DFT results

Task: estimate the r2SCAN+rVV10 result for the reaction O-SiH(OH)2* + H2O → O-Si(OH)3* + H2 (co-reactant's ligand exchange; following O-H* + SiH(NMe2)3 → O-SiH(NMe2)2* + HNMe2 and then O-SiH(NMe2)2* + H2O → O-SiH(NMe2)(OH)* + HNMe2 and then O-SiH(NMe2)(OH)* + H2O → O-SiH(OH)2* + HNMe2; the grafted Si is bonded to one O of the surface) on OH-terminated α-cristobalite SiO2(101) with 4.9 OH nm⁻² as single silanols (1.63 nm² cell) (remark: this method missed its lab check on barriers; a higher saddle may lie on the way).
Answer: energy barrier relative to the adsorbed reactants 1.76 eV, transition state energy ETS referenced to the non-interacting reactants 0.99 eV and reverse activation energy relative to the adsorbed products 2.00 eV

Task: estimate the RPBE//r2SCAN+rVV10 result for the etch step (*Si)3CH + NF2(g) → (*Si)3C• + NHF2(g) (NF2• taking H) on (000-1)-oriented 4H-SiC in which every outermost carbon atom carries one hydrogen atom (0.98 nm² cell) (remark: r2SCAN+rVV10 missed its lab check on barriers; on the hexagonally stacked one of this polytype's two terraces; semilocal DFT tends to lower or remove radicals' barriers).
Answer: activation barrier relative to the adsorbed reactants 0.92 eV, transition state energy ETS referenced to the free reactants 0.96 eV and overall activation barrier including desorption (largest uphill energy difference from any state to a later one) 1.06 eV

Q: What does r2SCAN on r2SCAN+rVV10 geometries give for the reaction Se-Se + CH3OH → Se-OCH3 + H-Se of one molecule with one Se-Se bond in GeSe2 in the amorphous state (mean over 3 typical bonds) (remark: barely checked against measurements; a learned potential made the glass; probably about 0.2 eV too low, to judge by coupled cluster on molecules)?
A: The reaction barrier measured from the molecule's most stable state beside the bond is 2.48 eV.

Task: estimate the HSE06-D3(BJ)//r2SCAN+rVV10 with a ωB97M-V cluster correction result for the reaction Ta-N-H* + BCl3 → Ta-N-BCl2* + HCl (next cycle's ligand exchange; following N-H* + TaCl5 → N-TaCl4* + HCl and then N-TaCl4* + NH3 → N-TaCl3(NH2)* + HCl and then N-TaCl3(NH2)* + NH3 → N-TaCl2(NH2)2* + HCl and then N-TaCl2(NH2)2* + NH3 → N-TaCl(NH2)3* + HCl and then N-TaCl(NH2)3* + NH3 → N-Ta(NH2)4* + HCl; the grafted Ta is bonded to one NH of the surface) on (0001) face of β-Si3N4 bearing 6.0 NH2 and 6.0 NH per 100 Å² (1.50 nm² cell) (remark: r2SCAN+rVV10 missed its lab check on barriers).
Answer: energy barrier relative to the adsorbed reactants 1.07 eV, transition state energy ETS referenced to the non-interacting reactants -1.13 eV, Ea,rev from an intermediate 0.88 eV and largest energy rise from any state to any later state along the reaction coordinate, including product desorption 1.53 eV

Task: estimate the HSE06-D3(BJ)//r2SCAN+rVV10 result for the reaction O-H* + B(NMe2)3 → O-B(NMe2)2* + HNMe2 (first ligand exchange) on hydroxylated α-Al2O3(0001), with 15.3 bridging OH per nm² (1.37 nm² cell) (remark: r2SCAN+rVV10 missed its lab check on barriers).
Answer: energy barrier relative to the adsorbed reactants 2.01 eV, transition state energy ETS referenced to the non-interacting reactants 1.15 eV, reverse activation energy relative to the adsorbed products 1.40 eV and largest energy rise from any state to any later state along the reaction coordinate, including product desorption 2.01 eV

Task: estimate the r2SCAN+rVV10 result for the reaction O-H* + In(NMe2)3 → O-In(NMe2)2* + HNMe2 (first ligand exchange) on amorphous InGaZnO4 with a surface OH density of 6.9 nm⁻² (1.16 nm² cell) (remark: this method missed its lab check on barriers; a barrierless path may exist; a higher saddle may lie on the way; a lower path may exist; one patch of a glass that a learned potential made).
Answer: energy barrier relative to the adsorbed reactants 0.74 eV, transition state energy ETS referenced to the non-interacting reactants -2.74 eV and reverse activation energy relative to the adsorbed products 0.16 eV

Q: What does HSE06-D3(BJ)//r2SCAN+rVV10 give for the reaction In(CH3)2* → InCH3* + CH3* (decomposition of an adsorbed fragment; the group's CH3 moves to a surface Ga atom that is three or more bonds from its site, and its In atom bonds to a surface Ga atom that is three or more bonds from its site) at two bonded surface atoms (Ga-CH3 and P-In(CH3)2) on otherwise unpassivated GaP(110) surface (1.25 nm² cell) (remark: r2SCAN+rVV10 missed its lab check on barriers)?
A: The forward reaction barrier, Ea,fwd is 0.51 eV and the barrier for the reverse reaction is 0.28 eV.

Q: What does RPBE//r2SCAN+rVV10 give for the etch step (*Ge)SiF3 + HF(g) + H2O(g) → *GeH + H2O(g) + SiF4(g) (HF breaking the last Si-Ge back bond, with H2O as the proton's relay; once the site has reacted with 2 HF) on Si0.5Ge0.5(100)(2×1) with one H per dimer atom (at a site where one Si atom starts bonded to F at 1.58, F at 1.59, F at 1.59, Ge at 2.37 Å, 1.22 nm² cell) (remark: r2SCAN+rVV10 missed its lab check on barriers; a lower path may exist; one random arrangement of the alloy)?
A: The activation barrier relative to the adsorbed state is 1.28 eV, the apparent activation barrier relative to the separated reactants is 1.10 eV and the reverse activation energy from the adsorbed products is 2.51 eV.